Computed values

[r²SCAN] In2Sn (C2/m): energy of formation = 0.08 eV per atom